Compound	Symmetry	System	Method	Result	observed
monoclinic CsCrWCl₆	Cm, No. 8	-	r²SCAN+U+rVV10	net magnetic moment μ 0.00 μB per atom	-
defect chalcopyrite cadmium aluminum selenide	-	-	HSEsol	ΔH_f -0.95 eV atom⁻¹	-
monoclinic LuCuTe₂	P2/m, No. 10	-	HSE06	calculated bandgap 0.87 eV	-
rhombohedral Y₂FeOs₃	R3̄m, No. 166	-	r2SCAN	crystal density 12.68 g/cm^3; energy relative to competing phases 3 meV/atom; E_coh per atom 6.49 eV atom⁻¹; total density of states (TDOS) at E_F 0.72 per eV per atom	-
stannite copper zinc germanium sulfide	I4̄2m, No. 121	-	HSE06	calculated bandgap 1.64 eV	band gap = 2.25 eV (stannite, 300 K, direct)
Ba2NiSi3	P-62m	no spin	PBE	ΔH_f -0.36 eV atom⁻¹	-
rhombohedral La₂PBr₂	R3̄m, No. 166	-	r²SCAN+rVV10	net magnetic moment μ 0.00 μB per atom	-
orthorhombic K₂CuTaS₄	Fddd, No. 70	-	HSE06	volume per atom 27.3 A^3/atom	-
tetragonal SrRh₄P₃	P4/mmm, No. 123	-	r2SCAN	crystal density 7.38 g/cm^3; energy relative to competing phases 21 meV/atom; E_coh per atom 5.20 eV atom⁻¹; total density of states (TDOS) at E_F 0.31 per eV per atom	-
ScUO4	R-3m	-	r2SCAN	net magnetic moment μ 0.00 μB per atom	-
hexagonal Y₃Mn₃ZnGa₂	P6̄2m, No. 189	-	r2SCAN	net magnetic moment μ 0.00 μB per atom	-
orthorhombic Mg₂MnGa₃	Cmcm, No. 63	-	r2SCAN	ΔH_f -0.20 eV atom⁻¹	-